We ran GGA-PBE on schreibersite (Fe3P) and found that its volume is 11.2 Å³ per atom.

We ran MACE-MPA-0 (machine-learned potential) on Al3CuNiPt (space group P3m1, #156) and found that its elastic constant C44 is 34.08 GPa, its Poisson's ratio (Hill average) is 0.400, its longitudinal speed of sound in a polycrystal is 4.957 km/s, its transverse speed of sound in a polycrystal is 2.025 km/s and its elastic Debye temperature is 288.6 K.

We ran r²SCAN on ZrGeSiO6 (space group P2, #3) (on the lattice of TiGeSiO6) (remark: doubtful) and found that its hole mass (harmonic mean over directions) is 2.503 m_e.

When Ta2LaNaO7 (space group P4/mmm, #123) is calculated with SevenNet-l3i5 (machine-learned potential) (remark: without LO-TO splitting), the top optical phonon is 876 cm⁻¹.

We ran HSE06@PBE on YSeH (space group P-6m2, #187) (-1.2% uniaxial strain along [11-20]) and found that its calculated smallest direct gap is 2.779 eV.

We ran r²SCAN on TiKO3 (space group P4mm, #99) and found that its energy of formation is -2.45 eV per atom.

We ran GGA-PBE on AuGaSe2 (space group I-42m) and found that its energy of formation is -0.06 eV per atom.

We ran GGA-PBEsol on YGd2O2 (space group I4/mmm, #139) and found that its energy of formation is -2.20 eV per atom.

When AlInO3 (space group R32, #155) is calculated with GW (G0W0@PBE), the calculated band gap is 4.26 eV.

We ran GW (G0W0@PBE) on β-H2CdO2 (-1.5% uniaxial strain along [0001], other dimensions held) and found that its calculated smallest direct gap is 3.786 eV.

We ran MACE-MPA-0 (machine-learned potential) on Zn5MgO6 (space group Cm, #8) (+2.4% uniaxial strain along [001]) and found that its volume is 12.4 Å³ per atom.

When ilmenite SnCdO3 (space group R-3, #148) is calculated with GGA-PBEsol (remark: doubtful), the mean electronic relative permittivity is 4.971 and the long-wavelength refractive index (mean over directions) is 2.230.

When ordered SnS0.5Se1.5 (space group P3m1, #156) is calculated with SevenNet-0+D3(BJ) (machine-learned potential), the volume is 24.0 Å³ per atom.

When B4AsSb3 (space group Cm, #8) (at 0.5 GPa) is calculated with PET-OMat-S (machine-learned potential), the volume is 17.2 Å³ per atom.

We ran GGA-PBEsol on Cu3Au-type MnNi3 and found that its bulk modulus is 207 GPa.

We ran optB88-vdW on NiHf3Si4 (space group Pm, #6) (at 7.5 GPa) and found that its volume is 15.6 Å³ per atom.

We ran GGA-PBE on alpha-AlH3 and found that its energy of formation is 0.00 eV per atom. Experimentally, it has a formation enthalpy of -2.75 kcal/mol, or -0.0298 eV/atom (hexagonal, 298 K).

We ran GGA-PBEsol on Zr3Sr2BaO9 (space group P-3m1, #164) (remark: doubtful: it includes the strain energy of another functional's geometry) and found that its energy of formation is -3.38 eV per atom.

When ordered PbHf0.5Ti0.5O3 (space group P4mm, #99) is calculated with MACE-MPA-0 (machine-learned potential) (remark: without LO-TO splitting), the top optical phonon is 776 cm⁻¹.

When NbYO4 (space group Cmmm, #65) is calculated with MACE-MPA-0 (machine-learned potential) (remark: without LO-TO splitting), the top optical phonon is 742 cm⁻¹. Experimentally, NbYO4 (M fergusonite (monoclinic), C2/c) has a highest zone-centre phonon of 832 cm⁻¹ (Raman-active modes only, Raman spectroscopy).

We ran GGA-PBEsol on Al5Ni (space group C2/m, #12) (+4.5% biaxial strain in the (001) plane) and found that its density of states within about 0.2 eV of the Fermi level is 0.428 states/eV per atom and its mean in-plane stress, positive in tension is 5.004 GPa.

When Pt7NiGeSi7 (space group Pm) is calculated with PET-OMat-S (machine-learned potential), the energy of formation is -0.61 eV per atom.

When a two-dimensional (2D) nanosheet of AlSe (+1.5% uniaxial strain along a shortest lattice vector, other dimensions held) is calculated with GLLB-SC, the hole mass (harmonic mean over directions) is 0.785 m_e.

We ran GGA-PBEsol on Al2Ta (space group P6/mmm) and found that its volume is 16.0 Å³ per atom.

When CdO (space group Fm-3m) is calculated with PET-MAD-S 1.6 (machine-learned potential), the shear modulus (Hill average) is 55.05 GPa, the Young's modulus (Hill average) is 147.0 GPa, the elastic constant C11 is 221.6 GPa, the elastic constant C12 is 111.6 GPa, the elastic constant C44 is 55.08 GPa and the Poisson's ratio (Hill average) is 0.335.

When Pt3Cd3Sn2 (space group Pmm2) (+1% biaxial strain in the (001) plane) is calculated with GGA-PBE, the longest distance from Pt to its first shell of neighbours is 3.120 Å.

We ran GGA-PBEsol on zinc blende ZnS (space group F-43m, #216) (+1% biaxial strain in the (001) plane) and found that its lowest optical phonon at the zone centre (negative if imaginary) is 274.8 cm⁻¹, its mean electronic relative permittivity is 6.071, its long-wavelength refractive index (mean over directions) is 2.464 and its birefringence (extraordinary less ordinary index) is -0.018. In experiments on unstrained ZnS (cubic, F-43m), the electronic permittivity is 5.1 (298 K). In experiments on unstrained ZnS (sphalerite, F-43m), the refractive index is 2.35 (at 589 nm). In experiments on unstrained ZnS (wurtzite, P63mc), the size of the birefringence is 0.004 (single crystal, at 1400 nm).

When wurtzite AlAs (space group P63mc, #186) (-1.5% biaxial strain in the (0001) plane) is calculated with SevenNet-0 (machine-learned potential), the energy relative to the unstrained cell is 4.775 meV/atom and the mean in-plane stress, positive in tension is -2.191 GPa.

When BeSeO4 (space group I-4, #82) is calculated with r²SCAN (remark: without LO-TO splitting), the top optical phonon is 906 cm⁻¹.

We ran HSE06@PBE on Ba2LaNbS6 (space group C2/m) (+0.8% biaxial strain in the (001) plane) and found that its calculated smallest direct gap is 1.853 eV.

We ran PET-MAD-S 1.6+D3(BJ) (machine-learned potential) on Sc2BiN3 (space group Immm, #71) (remark: without LO-TO splitting) and found that its top optical phonon is 504 cm⁻¹.

When GeSb2S2Te2 (space group I-4m2) is calculated with GGA-PBE, the lattice constant a is 5.904 Å, the lattice constant c is 10.92 Å, the density is 5.546 g/cm³ and the mean distance to the nearest neighbour is 2.824 Å.